DFT results

Crystal  Case  Method  Remark  Result
substitutional P on Cu sites at the θ-CuAl2 (112)[1-10] symmetric tilt boundary  solute coverage of 1.21 nm⁻²  DFT-PBEsol  not checked against measurements; may include another fault beside the boundary; a lower structure may exist  segregation energy at the most favorable site relative to the corresponding bulk CuAl2 site, negative if segregating -0.06 eV
sodium interstitial in amorphous La2Si2O7  q = +1 e, averaged over the simulation cells  r2SCAN+rVV10 on r2SCAN geometries  not checked against measurements; a learned potential made the glass  migration barrier over 10 Å from the lowest-energy site 1.90 eV